Crystal; System; Theory; Remark; Result
CHCHCHCHCHC/Co(0001); -; optB88-vdW//rev-vdW-DF2; the same calculation in rev-vdW-DF2 missed its lab check; formation energy relative to CH4(g) and H2(g) 5.97 eV
α-alumina; Ge diffusing interstitially, path: the lowest for long-range travel, charge +4; r2SCAN; "a rival form or path lies close; not checked against measurements"; "diffusion barrier at -1.5% volume change under isotropic (hydrostatic) strain 3.749 eV; diffusion barrier at +1.5% volume change under isotropic (hydrostatic) strain 3.401 eV; migration energy at +2% biaxial strain in the (001) plane 3.449 eV; diffusion barrier for the most favourable orientation under uniaxial [100] loading, strain -1% 3.534 eV; diffusion barrier for the most favourable orientation under uniaxial [100] loading, strain +1% 3.510 eV"
gas-phase dissociative electron attachment e⁻ + GeH2Et → GeHEt + H⁻; -; PBE0-D3(BJ)//ωB97X-D3(BJ); not checked against measurements; thermochemical threshold at 0 K 1.81 eV
gas-phase reaction Al(CH3CH(CH2)CH3)3 → Al(CH3CH(CH2)CH3)2 + CH3CH(CH2)CH3; -; CCSD(T)//PBE0-D3(BJ); not checked against measurements; enthalpy of reaction at 298 K 331.3 kJ mol⁻¹
trimethylsilylated α-cristobalite SiO2(101) (2.4 OSiMe3/nm², 2.4 OH/nm²); "surface C atom (bonded to 2 H and Si, and to C of the adsorbate; 0.3 Å below the adsorbate-free surface's top heavy atom) beside reacted CF2 (turned into CHF2 (with H from the slab, on C)), surface coverage 0.61 nm⁻²"; PBEsol ΔSCF on r²SCAN+rVV10 geometries; "its lab check passed, but had no case like this; one of several forms of this termination; other products may be lower"; C 1s core ionization energy (relative to the vacuum level of the surface with no adsorbate, calibrated using one experimental peak) 289.73 eV
lone Sr atom on a substrate-free pristine 1T-PtS2 single layer; -; r²SCAN+rVV10; this method missed its lab check; "E_ads at the most favorable site, referenced to the isolated atom, positive for binding 3.20 eV; energy of the transition state for crossing the sheet, with the free atom as zero 0.83 eV; energy change on moving one Sr atom from the bulk to its most stable site -1.22 eV; saddle-point energy for Sr permeation through the sheet, relative to bulk Sr 2.81 eV"
gas-phase reaction WCl3(NMe2)3 → WCl2(NMe2)3 + Cl; -; a collision-limit estimate on ωB97M(2)//PBE0-D3(BJ); "not checked against measurements; the functionals disagree widely"; "upper bound on log10(k∞/s⁻¹) at 200 °C -14.8; upper bound on log10(k∞/s⁻¹) at 300 °C -9.2; upper bound on log10(k∞/s⁻¹) at 400 °C -5.3"
one Co atom adsorbed on the Ru(0001) slab with an applied equibiaxial tensile strain of 1.5%; -; RPBE; not checked against measurements; hopping barrier along the easiest diffusion direction 0.275 eV
H3PO4-assisted hydrolysis of the Si–N bond of SiH-NH at a corner of the Si4(NH)6 cage (silicon nitride cluster model, other corners H-terminated) in aqueous solution; 3 extra explicit H2O, [etchant] = 1 M, associative pathway; LC-ωPBE-D3(BJ)/SMD//B3LYP-D4; this method missed its lab check; "free energy of the pre-reaction complex with respect to the isolated reactants at 25 °C -15.5 kJ mol⁻¹; ΔG(separated reactants → intermediate adduct) at 25 °C -21.9 kJ mol⁻¹; product-complex free energy at 25 °C, referenced to the free reactants -126.2 kJ mol⁻¹"
aqueous cleavage of the Si-B bond of Si(OH)3-BH3⁻ (a cluster model of boron-doped silicon) by water; model with 3 extra explicit waters, reacting directly in pure water without forming an adduct; LC-ωPBE-D3(BJ)/SMD//B3LYP-D4; "this method missed its lab check; the change with temperature is unreliable"; "log10(k_Eyring/s⁻¹) per bond at 80 °C in pure water -9.1; log10(k_Eyring/s⁻¹) per bond at 160 °C in pure water -6.7"
the reaction CH2CH* → CH2C* + H* on Si-terminated TiSi(210) (axes b < c < a); -; rev-vdW-DF2; not checked against measurements; ΔE of reaction with adsorbates at infinite separation 0.30 eV
perovskite CaTiO3 with 1 La for Ca and 1 Ga for Ti in 8 formula units; one quasi-random cell, stress-free, space group P1, pseudocubic axes a ≤ b ≤ c; PBEsol on r²SCAN+rVV10 geometries; not checked against measurements; "mean Ca Born charge Z* parallel to a 2.46 e; bb component of the Born effective charge tensor averaged over Ca sites 2.53 e; mean Z*cc(Ca) 2.45 e; mean La Born charge Z* parallel to a 4.05 e; bb component of the Born effective charge tensor averaged over La sites 3.92 e; mean Z*cc(La) 4.38 e"
carbon–barium neutral-atom pair in isolation; lowest state found, referenced to the free atoms; scalar-relativistic Hartree-Fock; not checked against measurements; "interaction potential at an internuclear distance of 1.6 Å 4.456 eV; interaction potential at an internuclear distance of 1.8 Å 1.649 eV; interaction potential at an internuclear distance of 2 Å -0.296 eV"
helium–silicon neutral-atom pair in isolation; lowest state found, referenced to the free atoms; scalar-relativistic ωB97M-V; not checked against measurements; "interaction potential at an internuclear distance of 2 Å 0.213 eV; interaction potential at an internuclear distance of 2.2 Å 0.095 eV; interaction potential at an internuclear distance of 2.4 Å 0.035 eV; interaction potential at an internuclear distance of 2.6 Å 0.006 eV"
gaseous HNsBu2; name: di-sec-butylamine; B2GP-PLYP-D3(BJ)//ωB97X-D3(BJ); -; "vertical ionization energy 8.26 eV; AIE 7.57 eV"
SiCl3I/δ-Ni2Si(100) (Ni-terminated, axes b < a < c); -; rev-vdW-DF2; this method missed its lab check; "binding energy to the surface (negative if bound) -1.31 eV; ΔEf [HCl(g)/SiH4(g)/HI(g)/H2(g) reference] -4.31 eV"
bare Si(001)-2×1; "band of the Si-P stretch of PH2 bonded to Si (mixed with the motion of the slab's own bonds; one mode per cell) at the reacting site after the step PH3(g) → PH2* + H* (at the two atoms of one dimer (bare Si and bare Si)), cell covering 2.4 square nanometres"; rev-vdW-DF2; the product may have lower forms; harmonic frequency 447 1/cm
4H-silicon carbide; Ar at an interstitial site (Ar_i), lowest-energy state along the hop path; r2SCAN; not checked against measurements; "lowest principal value of the force dipole tensor at defect charge q = 0 (positive when it dilates the crystal) 15.8 eV; second-largest principal component of the elastic dipole tensor for charge state 0 (positive if the defect expands the lattice) 15.8 eV; elastic dipole tensor, max. principal value (q = 0, > 0 for expansion) 53.4 eV"
the gas-phase reaction MoO2Br2 + cyclo[NHSiH2NHSiH2] → MoO2(NHSiH2NHSiH2Br)Br; "second reactant: a molecular model of a silazane ring of two Si; surface modeled: silicon nitride"; ωB97X-D3(BJ); -; "Mo–Br bond distance (reacting bond, first reactant) 2.38 Å; Mo-Br Mayer BO (reacting bond, reactant 1) 1.03; q(Mo) (Hirshfeld, reactant 1) 0.83 e"
short-circuited Mo(110)/Hf0.5Zr0.5O2(001)/Mo(110) capacitor with a polar Pca2_1 film; 8 cation monolayers of ordered alloy, misfit taken up by straining the bcc Mo, abrupt interfaces, no domain walls, 1/2 ML of O added at the top interface (ML = one per outermost cation), upward polarization referred to cubic fluorite; RPBE on r²SCAN+rVV10 geometries; "not checked against measurements; includes any change in the interface's reconstruction"; formation energy of the O-rich interface from the stoichiometric one, referenced to O2 at 0 K without correction -3.68 eV per O added
gas-phase reaction Hf(CH3)2Cp2 + Si(OH)(NH2)3 → Hf(OSi(NH2)3)(CH3)2Cp + CpH; "second reactant: a molecular model of a silanol on nitride; surface modeled: silicon nitride"; transition-state theory with Eckart tunneling on PBE0-D3(BJ)//ωB97X-D3(BJ); "not checked against measurements; part of the path wasn't followed, so the barrier may be higher"; "log10 k at 100 °C (high-pressure limit, k in cm³ molecule⁻¹ s⁻¹) -23.9; log10 k at 200 °C (high-pressure limit, k in cm³ molecule⁻¹ s⁻¹) -22.4; log10 k at 300 °C (high-pressure limit, k in cm³ molecule⁻¹ s⁻¹) -21.4; log10 k at 400 °C (high-pressure limit, k in cm³ molecule⁻¹ s⁻¹) -20.7"
gas-phase reaction SiH3(NiPr2) + HF → SiH3F + HNiPr2; -; PBE0-D3(BJ); not checked against measurements; "enthalpy of reaction at 298 K -80.2 kJ mol⁻¹; entropy of reaction at 298 K and 1 bar 18 J/(mol K)"
the gas-phase dissociative ionization e⁻ + GeMe3(CH2Ph) → GeMe2(CH2Ph) + CH3⁺ + 2 e⁻; -; B2GP-PLYP-D3(BJ)//ωB97X-D3(BJ); not checked against measurements; thermochemical threshold at 0 K 13.15 eV
InGaZnO4 (amorphous); "O vacancy (charge +1; the missing O was bonded to 1 In, 1 Ga and 2 Zn; nearest metals Ga at 1.9 Å, Zn at 2.2 Å, Zn at 2.3 Å, In at 2.5 Å and Zn at 3.3 Å)"; LAK on r²SCAN geometries; "not checked against measurements; a learned potential made the glass; it may ionize in a larger cell; this form is never the stable one in HSE06"; "square root of the second central moment of the full EPR spectrum due to In, Ga and H hyperfine interactions 73.2 mT; overall ESR hyperfine broadening from In, Ga and H nuclei (standard deviation σ, single dominant nucleus excluded) 28.0 mT; participation ratio P of the spin distribution (~170-atom cell, whole cell = 1) 0.049"